monoclinic Ni2CoCl6 (C2/m, #12) by r2SCAN+U+rVV10 => Ni 3d orbital occupancy per atom 8.3, occupied Ni 3d band center relative to the valence band maximum -3.04 eV, Co 3d orbital occupancy per atom 7.2, occupied Co 3d band center relative to the valence band maximum -2.85 eV, Cl 3p orbital occupancy per atom 5.5, occupied Cl 3p band center relative to the valence band maximum -2.25 eV
hexagonal Hf6Ga2Al (P-62m, #189) by r²SCAN => Hf 5d orbital occupancy per atom 3.0, Hf 5d-band center vs. EF (occupied states) -1.44 eV, Ga 4s orbital occupancy per atom 1.1, Ga 4s-band center vs. EF (occupied states) -6.59 eV, Ga 4p orbital occupancy per atom 2.5, Ga 4p-band center vs. EF (occupied states) -2.17 eV
orthorhombic V3W2Mo3 (Immm, #71) by r²SCAN => V 3d orbital occupancy per atom 3.9, V 3d-band center vs. EF (occupied states) -1.67 eV, W 5d orbital occupancy per atom 5.0, W 5d-band center vs. EF (occupied states) -2.72 eV, Mo 4d orbital occupancy per atom 5.3, Mo 4d-band center vs. EF (occupied states) -2.23 eV
orthorhombic Ca2RhPtSn4 (Amm2, #38) by r²SCAN => Rh 4d orbital occupancy per atom 8.6, Rh 4d-band center vs. EF (occupied states) -2.52 eV, Pt 5d orbital occupancy per atom 9.1, Pt 5d-band center vs. EF (occupied states) -3.78 eV, Sn 5s orbital occupancy per atom 1.5, Sn 5s-band center vs. EF (occupied states) -7.67 eV
Ba2PbPuS5 (Cmc21) by r2SCAN+rVV10 => Ba 5p orbital occupancy per atom 6.0, Ba 5p-band center vs. EF (occupied states) -12.88 eV, Pb 6s orbital occupancy per atom 1.9, Pb 6s-band center vs. EF (occupied states) -7.15 eV, Pb 6p orbital occupancy per atom 1.7, Pu 6d orbital occupancy per atom 2.3
Y3V2N6 (I4/mmm) by r²SCAN => Y 4d orbital occupancy per atom 1.4, Y 4d-band center vs. EF (occupied states) -4.18 eV, V 3d orbital occupancy per atom 3.2, V 3d-band center vs. EF (occupied states) -4.71 eV, N 2p orbital occupancy per atom 4.1, N 2p-band center vs. EF (occupied states) -4.21 eV
trigonal NaSrTmCl6 (P-31c, #163) by r2SCAN+rVV10 => Tm 5d orbital occupancy per atom 1.7, Cl 3p orbital occupancy per atom 5.6, occupied Cl 3p band center relative to the valence band maximum -1.25 eV
tetragonal MgAs2 (I4122, #98) by r²SCAN => As 4s orbital occupancy per atom 1.7, occupied As 4s band center relative to the valence band maximum -10.28 eV, As 4p orbital occupancy per atom 3.8, occupied As 4p band center relative to the valence band maximum -2.44 eV
SrB4S7 (Pmn21) by r²SCAN => B 2p orbital occupancy per atom 2.3, S 3p orbital occupancy per atom 4.4, occupied S 3p band center relative to the valence band maximum -3.12 eV
tetragonal TiFePt6 (P4/mmm, #123) by r²SCAN => Ti 3d orbital occupancy per atom 2.8, Ti 3d-band center vs. EF (occupied states) -3.16 eV, Fe 3d orbital occupancy per atom 6.3, Fe 3d-band center vs. EF (occupied states) -4.37 eV, Pt 5d orbital occupancy per atom 9.0, Pt 5d-band center vs. EF (occupied states) -3.80 eV
tetragonal Zr2TiInC (P4/mmm, #123) by r²SCAN => Zr 4d orbital occupancy per atom 3.0, Zr 4d-band center vs. EF (occupied states) -2.38 eV, Ti 3d orbital occupancy per atom 2.8, Ti 3d-band center vs. EF (occupied states) -1.85 eV, In 5s orbital occupancy per atom 1.1, In 5s-band center vs. EF (occupied states) -6.43 eV
tetragonal Sr4Mn3O8Cl2 (I4/mmm, #139) by r2SCAN+U => Mn 3d orbital occupancy per atom 4.9, occupied Mn 3d band center relative to the valence band maximum -4.07 eV, O 2p orbital occupancy per atom 5.2, occupied O 2p band center relative to the valence band maximum -2.91 eV, Cl 3p orbital occupancy per atom 5.7, occupied Cl 3p band center relative to the valence band maximum -3.52 eV
orthorhombic Pd2GeSi (Pmc21, #26) by r²SCAN => Si 3p orbital occupancy per atom 2.7, Si 3p-band center vs. EF (occupied states) -4.18 eV
rhombohedral ZrHSeCl (R3m, #160) by r2SCAN+rVV10 => Cl 3p orbital occupancy per atom 5.3, occupied Cl 3p band center relative to the valence band maximum -4.50 eV
orthorhombic ZrTa14W (Cmmm, #65) by r²SCAN => Zr 4d orbital occupancy per atom 3.2, Zr 4d-band center vs. EF (occupied states) -1.77 eV, Ta 5d orbital occupancy per atom 4.0, Ta 5d-band center vs. EF (occupied states) -1.73 eV, W 5d orbital occupancy per atom 5.0, W 5d-band center vs. EF (occupied states) -1.87 eV
monoclinic CrGeSe3 (P21/m, #11) by r2SCAN+rVV10 => Cr 3d orbital occupancy per atom 4.8, occupied Cr 3d band center relative to the valence band maximum -2.37 eV, Ge 4s orbital occupancy per atom 1.6, occupied Ge 4s band center relative to the valence band maximum -8.00 eV, Ge 4p orbital occupancy per atom 2.1, Se 4p orbital occupancy per atom 4.4